Formula	Space group	Theory	Enthalpy of formation [eV per atom]
triclinic C12H9BrCl3NO	P-1	r2SCAN+rVV10	-0.14
hexagonal Sr3Ba3As2P4	P-62m	r2SCAN+rVV10	-1.27
tetragonal Bi4InAu3Ba2	P-4m2	r2SCAN+rVV10	-0.52
monoclinic InCdKCl4	P21/m	r2SCAN+rVV10	-1.49
Y6GaAs2	P-62m	r2SCAN+rVV10	-0.93
hexagonal AlPtZr	P-62m	DFT (r2SCAN)	-1.14
monoclinic Ca8B3N8	C2/m	DFT (r2SCAN)	-1.18
cubic FeSr2SbO6	Fm-3m	r2SCAN+U	-2.46
monoclinic C12H24AgI3S6	C2/m	r2SCAN+rVV10	-0.12
orthorhombic Bi2PdBa3	Pnma	r2SCAN+rVV10	-1.05
triclinic C18H24CuN6O6	P-1	r2SCAN+rVV10	-0.33
monoclinic Ti4LuCa3O12	Pm	r2SCAN+U	-3.48
LaMn6Ge6	Amm2	DFT (r2SCAN)	-0.24
monoclinic NaGeCO7P	P21/m	DFT (r2SCAN)	-1.94
Rb2BaTlAs2	Pmc21	r2SCAN+rVV10	-0.70
monoclinic InCoRbF6	C2/c	r2SCAN+U	-2.73
cubic MnTlCl3	-	r2SCAN+U+rVV10	-1.47
TaNbMn2	P4/mmm	DFT (r2SCAN)	-0.05
Hf5NbIn2	I4/mmm	DFT (r2SCAN)	-0.11
orthorhombic SnMgP14	Pnma	DFT (r2SCAN)	-0.14
Rb2BaNpS4	P2/m	r2SCAN+rVV10	-1.87
tetragonal GaAuBaGe2	I-4m2	DFT (r2SCAN)	-0.48
trigonal In2Nb3ZrC2	P3m1	DFT (r2SCAN)	-0.60
Sr2GaUO6	P21/c	r2SCAN+U	-3.15